formula & system & theory & remark & result \\
\hline
otherwise H-covered Si(001)-2×1 & reaction Br* + H* → HBr(g) (recombinative desorption) at facing atoms of two dimer rows (Si-Br and Si-H), 2.36 nm² cell & RPBE//r2SCAN+rVV10 & r2SCAN+rVV10 missed its lab check on barriers; no saddle was found & Ea 2.84 eV \\
NO/D0_23-ZrAl3(110) (Al-terminated) & - & rev-vdW-DF2 & this method missed its lab check; some starts fell apart, so it may be short-lived & adsorbate binding energy (negative = attractive) -3.22 eV; formation energy referenced to gas-phase NH3, H2O and H2 0.99 eV \\
MFM capacitor at V = 0 (film: Pca21 Hf0.5Zr0.5O2 (001), both electrodes: TiN (111) with Ti termination) & 8 cation planes thick, ordered alloy, rock-salt TiN strained to fit the film, abrupt single-domain model, polarization counted from cubic fluorite, with 1/2 O removed and 1/2 N added for each outermost cation at its top interface & RPBE on r2SCAN+rVV10 geometries & not checked against measurements; such voltages were far off in lab checks, mostly with the wrong sign & (φn^top − φn^bottom)/e at zero displacement field 0.14 V \\
amorphous In-Ga oxide (In:Ga = 1:1) & Ga atom (bonded to 4 O; 3.96 Å from the defect) at interstitial H (charge +1; as a hydroxyl; nearest metals Ga at 2.4 Å, Ga at 2.7 Å, In at 2.8 Å, In at 2.8 Å and In at 2.8 Å) & DFT (r2SCAN) & not checked against measurements; a learned potential made the glass; without the cell's charged background, about 0.2 eV higher per unit of positive charge; with the core hole its sign may differ & initial-state contribution to the Ga 1s binding energy shift from the average over Ga atoms in the defect-free film 0.44 eV; Ga 1s BE shift (initial state only, same atom, defective minus pristine) 0.02 eV \\
third transition state in the aqueous cleavage of the Ge-Ge bond of Ge(OH)3-GeH3 (a cluster model of germanium) by OH⁻ with N(CH3)4⁺ & 3 further explicit waters, etchant at 1 mol/L, its parts already together, associative path; at this point: H transfer & ωB97M-V/SMD//B3LYP-D4 & - & intrinsic atomic orbital partial charge on the central germanium atom 1.73 e; leaving-germanium IAO charge -0.10 e \\
α-cristobalite SiO2(101) with 4.9 single silanols per nm² & band of the O-H stretch of OH bonded to Ru (one mode per cell) at the reacting site after the step O-Ru(C5H5)(CO)2* + H2O → O-Ru(OH)(CO)2* + CpH (earlier: RuCpEt(CO)2 binds at O-H and loses Et as C2H6), 1.6 nm² cell & r2SCAN+rVV10 & the product may have lower forms & average length of the bonds undergoing the stretching vibration 0.961 Å; Cartesian force constant of the bonded pair projected onto the bond axis 50.4 eV/Å² \\
4H-silicon carbide & Si vacancy complexed with a B-on-C substitution, Si on h and C on k, m = 1 μB at charge +2, m = 0 μB at charge +1, q = +1 in a metastable configuration & HISS & it has rearranged away from the named sites; a lower state was found; one charge is never the lowest (negative U); the same atoms are lower as another defect; such values missed their lab check & classical (Franck-Condon) emission energy for radiative electron capture at charge +2 1.50 eV; Franck-Condon photoionization energy for electron release from charge +1 2.38 eV; vertical PL energy, valence band hole captured by the defect at q = +1 1.31 eV; optical ionization energy (vertical) for hole detrapping from charge +2 2.18 eV \\
reactant complex of the gas-phase silylation Ru(CH2CHCH2)2(cod) + Si2H6 → Ru(CH2CHCH2)(SiH3)(cod) + SiH3CH2CHCH2 & singlet; cod: 1,5-cyclooctadiene & PW6B95-D3(BJ)//ωB97X-D3(BJ) & not checked against measurements & ΔH(298 K) relative to separated reactants 33.9 kJ/mol \\
adsorbed Mo monomer on compressively strained Pt(111) (3%, biaxial) & - & transition-state theory on PBEsol with r2SCAN+rVV10's prefactor & not checked against measurements; functionals disagree on its spin; only a scale, as the barrier is under 3 kT & Γ_hop per path in the easiest direction at 400 °C 2.2e+11 s⁻¹ \\
amorphous Ga-Zn oxide (Ga:Zn = 2:1) & O atom (bonded to 2 Ga and 1 Zn; 2.71 Å from the defect) at an O vacancy (charge 0; the missing O was bonded to 3 Ga; nearest metals Ga at 1.3 Å, Ga at 1.8 Å, Ga at 2.9 Å, Zn at 3.4 Å and Ga at 3.5 Å) & HSE06 on r2SCAN geometries & such values missed their lab check; a learned potential made the glass; includes a lasting rearrangement of the glass; the sign means little, as η is near 1 & ¹⁷O quadrupolar coupling constant C_Q 4.20 MHz \\
cassiterite (tin dioxide) & Ca-on-Sn substitution, charge 0, spin 1, about C2v symmetry, nucleus: Sn with 6 O at 1.99 to 2.08 Å, 4.78 Å from the atom with the most spin, mean of 2 alike & PBEsol on HSE06 geometries & the isotropic part lacks core polarization & a_iso(¹¹⁹Sn) 18.2 MHz; anisotropic ¹¹⁹Sn hyperfine coupling constant b (A∥ = a + 2b) 0.17 MHz \\
an O vacancy near the interface of amorphous La2O3 on amorphous SiO2 & 4.4 Å into the amorphous SiO2 from interface 1, at a site bonded to 2 Si & hybrid DFT (HSE06) & one site in one model & net spin magnetic moment in charge state +1 1 μ_B; closest Si–Si distance across the vacancy at charge +1 3.96 Å; maximum on-site spin moment from Hirshfeld partitioning, on Si, charge state +1 0.69 μ_B \\